Calculated properties

r²SCAN predicts that Si: silicon with 2 O and 1 S added, and 1 Si removed, in charge state +2, structure eaeafd has an energy from the start of -1.60 eV.